Q: What does HSE06 give for interstitial C near the interface of SiO2 on 4H-SiC(11-20) (0.8 Å into the amorphous SiO2 from interface 1, bonded to 1 C + 1 O at charge +2, bonded to 1 C + 1 O + 1 Si at charge 0) (remark: one site in one model; a metastable level; this method missed its lab check; includes rebonding)?
A: The E_opt(+1 → 0) above EV of 4H-SiC is 3.31 eV, the relaxation energy after the vertical transition from charge +1 to 0 is 2.69 eV, the E_opt(0 → +1) above EV of 4H-SiC is -0.14 eV, the relaxation energy after the vertical transition from charge 0 to +1 is 0.76 eV and the ΔQ between the relaxed geometries of charge states +1 and 0 is 4.7 amu^½ Å.